Simulation summary

| Compound | Space group | System | Method | Remark | Result |
|---|---|---|---|---|---|
| TiN(111)/o-Hf$_{0.5}$Zr$_{0.5}$O$_{2}$/TiN(111) capacitor | - | Ti atom (bonded to 4 N at 2.02 to 2.11 Å and 1 O at 2.11 Å; 3.0 Å from the defect's centre; in the electrode's outer plane that the polarization points towards) at a Ti vacancy (in the electrode's outer plane that the polarization points towards) in a stack | PBEsol ΔSCF on r²SCAN geometries | atoms' shifts narrowly missed their lab check; one small model of the interface; atoms move off their sites; the stack's own moments are left out | core-level Ti 2p binding-energy shift (relative to the same atom without the defect) -0.03 eV; initial-state part of the Ti 2p shift (relative to the same atom without the defect) -0.10 eV; final-state (screening) part of the Ti 2p shift (relative to the same atom without the defect) 0.07 eV |
| θ-aluminum oxide | C2/m | O vacancy defect (Vac$_{O}$), 3-fold Al-coordinated O site, mean distance 1.79 Å, total magnetic moment 1 μB for q = +1 and 0 μB for q = 0, metastable configuration for q = +1 | HISS | one charge is never the lowest (negative U); such barriers missed their lab check, and real ones can be far lower | classical capture barrier from the configuration-coordinate curves (electron capture at charge +1) 1.13 eV; Marcus capture barrier (electron capture at charge +1) 1.11 eV; classical capture barrier from the configuration-coordinate curves (hole capture at charge 0) 0.60 eV; Marcus capture barrier (hole capture at charge 0) 0.50 eV |
| InP (indium(III) phosphide) | F$\bar{4}$3m | periodically ordered alloy containing 1 Mn_In per 8 In lattice sites, electrically neutral F$\bar{4}$3m cell of In$_{7}$MnP$_{8}$, tensile test along [111], fully relaxed apart from the imposed strain | r2SCAN | - | distance between the Mn-P neighbours that the load stretches most (at 0% tensile strain) 2.430 Å; distance between the Mn-P neighbours that the load stretches most (at 1% tensile strain) 2.442 Å; distance between the Mn-P neighbours that the load stretches most (at 2.5% tensile strain) 2.459 Å; distance between the Mn-P neighbours that the load stretches most (at 5% tensile strain) 2.492 Å; distance between the Mn-P neighbours that the load stretches most (at 7.5% tensile strain) 2.533 Å; distance between the Mn-P neighbours that the load stretches most (at 10% tensile strain) 2.587 Å |
| ZrSi$_{2}$ (zirconium disilicide) | Cmcm | Mn at the Si position (Mn$_{Si}$), lowest-energy inequivalent site | RPBE on r²SCAN geometries | not checked against measurements | solution energy (against bulk Mn and bulk Si) 0.83 eV |
| non-crystalline In-Zn oxide of metal composition In:Zn = 2:1 | - | In atom (bonded to 5 O; 3.09 Å from the defect) at an O vacancy holding one H (charge +1; as H on metal; the missing O was bonded to 3 In; nearest metals In at 2.0 Å, In at 2.3 Å, In at 2.4 Å, In at 3.1 Å and In at 3.2 Å) | r2SCAN | such values missed their lab check, which had only other elements; a learned potential made the glass; the structure isn't a minimum in HSE06 | quadrupole coupling C_Q of ¹¹⁵In 131 MHz; field-gradient asymmetry η 0.21 |
| Al(111) with one Al atom 2.4 Å below the surface replaced by H | - | side-of-vacancy site for H, vacancy formation energy included | BEEF-vdW on rescaled rev-vdW-DF2 geometries | the same calculation in rev-vdW-DF2 missed its lab check on pure metals | substitution energy (H taken from gaseous ½ H2, Al returned to solid Al) 1.24 eV; segregation energy (from the like site 4.7 Å deep, negative if this site is favored) 0.05 eV |
| slab model of the monoclinic HfO$_{2}$ ($\bar{1}$11) surface (P21/c, free-standing, 6 cation layers) | - | with 2 H2O taken up on each face, doped with 1 Ti for Hf per 44 Å² cell, dopants in the middle layers | one-shot HSE06 on r²SCAN+rVV10 orbitals and geometries | not checked against measurements | solution energy (taking up rutile TiO2 and giving off monoclinic HfO2) 0.383 eV per Ti |
| exit-channel complex of the gas-phase YCl$_{3}$ + AlI$_{3}$ → YCl$_{2}$I + AlClI$_{2}$ ligand exchange | - | spin multiplicity 1 | PBE0-D3(BJ)//ωB97X-D3(BJ) | not checked against measurements | enthalpy at 298 K relative to the separated reactants -164.0 kJ/mol |
| monoclinic zirconium dioxide | - | F–Ti complex (F$_{O}$–Ti$_{Zr}$), charge -1, spin 1, on the O site with 3 Zr at a mean 2.09 Å, about C1 symmetry, nucleus: O with 3 Zr at 2.12 to 2.20 Å and 1 Ti at 2.24 Å, 2.24 Å from the atom with the most spin | HSE06 | - | principal ¹⁷O hyperfine value (smallest in size) 0.70 MHz; principal ¹⁷O hyperfine value (middle in size) 2.37 MHz; principal ¹⁷O hyperfine value (largest in size) 3.66 MHz; core-polarization part of the isotropic ¹⁷O hyperfine coupling 0.26 MHz |
| non-crystalline Ga-Zn oxide of metal composition Ga:Zn = 1:1 | - | O atom (bonded to 1 Ga and 2 Zn; 3.86 Å from the defect) at interstitial H (charge -1; as a hydroxyl; nearest metals Zn at 2.6 Å, Ga at 2.6 Å, Zn at 2.7 Å, Zn at 2.8 Å and Ga at 2.9 Å) | HSE06 on r²SCAN geometries | such values missed their lab check; a learned potential made the glass; metals trap two of the electrons | quadrupole coupling C_Q of ¹⁷O 5.27 MHz |
| monoclinic hafnia | P2$_{1}$/c | W–H complex (W$_{Hf}$–H$_{i}$), charge 0, C1 symmetry, local vibrational mode: the 2nd highest of 3, a bend or wag of H across its bond to W | r2SCAN | - | harmonic wavenumber 1259 cm-1; harmonic wavenumber (D in place of the defect's H) 914 cm-1 |
| aqueous In-N scission with OH⁻ as the etching species (In(OH)$_{2}$(H$_{2}$O)-NHIn(OH)$_{2}$(H$_{2}$O) cluster for InN) | - | microsolvated by 3 additional H2O, c(etchant) = 1 mol/L, bond hydrolysis | ωB97M-V/C-PCM//B3LYP-D4 | this method missed its lab check; includes the metal's uptake of water; the metal may hold too few waters; forms with a further bridge, which can be much lower, were left out | Gibbs energy of the reactant complex relative to the separated reactants (25 °C) -82.8 kJ/mol; Gibbs energy of the transition state relative to the separated reactants (In-N breaks and H transfer, 25 °C) -25.0 kJ/mol; Gibbs energy of the product complex relative to the separated reactants (25 °C) -89.9 kJ/mol |